crystal & system & method & remark & result \\
\hline
freestanding (100)-oriented tetragonal HfO$_{2}$ (P42/nmc) thin film with a thickness of 8 cation layers & indexed in a 3.6 × 3.6 × 5.2 Å basis, double-sided H$_{2}$O adsorption, 1 per side per 37 Å² cell & r²SCAN+rVV10 & not checked against measurements; it may have no barrier to the lower form; sensitive to the arrangement of H; only metastable & effective coordination number in cation layer 7 (counted from the face with the higher vacuum level) 7.0; effective coordination number in cation layer 8 (counted from the face with the higher vacuum level) 5.9 \\
freestanding (101)-oriented Hf$_{0.5}$Zr$_{0.5}$O$_{2}$ thin film 8 cation layers thick, cut from the ferroelectric orthorhombic Pca2_1 phase & P ∥ c, alternating Hf/Zr planes, 1 × (OH⁻ on the P+ face, H⁺ on the P− face) adsorbed per 37 Å² & r²SCAN+rVV10 & not checked against measurements & effective coordination number in cation layer 7 (counted from the polarization's positive face) 6.5; effective coordination number in cation layer 8 (counted from the polarization's positive face) 5.0 \\